First-principles data

α-Ga2O3:Ge (R-3c) with Ge_Ga on 3.12% of Ga sites, 1.3×10²¹ cm⁻³, periodically doped with neutral impurities, r2SCAN cell parameters from before doping, excluding SOC
functional: LAK on r2SCAN geometries
remark: the same calculation in HSE06 missed its lab check
calculated Δ(E_C − E_V) of the pristine host with the same density n of jellium-compensated electrons: -0.014 eV
electron optical effective mass (undoped host, same electron concentration, jellium background): 0.438 m₀
unscreened plasma energy ħω_p of the undoped host at the same electron density in jellium: 2.02 eV

BAs:Si (F-43m, [Si] = 2.3×10²¹ cm⁻³, 6.25% of the B sublattice), periodically doped with neutral impurities, r2SCAN cell parameters from before doping, excluding SOC
functional: HSE06 on r2SCAN geometries
remark: this method missed its lab check
calculated Δ(E_C − E_V) of the pristine host with the same density n of jellium-compensated electrons: -0.066 eV
electron optical effective mass (undoped host, same electron concentration, jellium background): 0.386 m₀
unscreened plasma energy ħω_p of the undoped host at the same electron density in jellium: 2.86 eV

BP (F-43m) with Se replacing 1.56% of the P atoms (6.7×10²⁰ cm⁻³), periodically doped with neutral impurities, r2SCAN cell parameters from before doping, excluding SOC
functional: LAK on r2SCAN geometries
remark: the same calculation in HSE06 missed its lab check
calculated Δ(E_C − E_V) of the pristine host with the same density n of jellium-compensated electrons: -0.005 eV
electron optical effective mass (undoped host, same electron concentration, jellium background): 0.378 m₀
unscreened plasma energy ħω_p of the undoped host at the same electron density in jellium: 1.56 eV

HfS2, P-3m1 phase, with 5.56% of S replaced by N (1.7 × 10^21 cm^-3), layered bulk, neutral dopants in a periodic supercell, undoped r2SCAN+rVV10 lattice parameters, without SOC
functional: r2SCAN on r2SCAN+rVV10 geometries
remark: the same calculation in HSE06 missed its lab check
calculated change in E_g on adding as many holes to the undoped host in jellium: 0.055 eV
hole optical mass in the jellium-doped pure host at equal carrier density: 0.894 m₀
unscreened plasma energy of the undoped host at the same hole concentration with a jellium background: 1.60 eV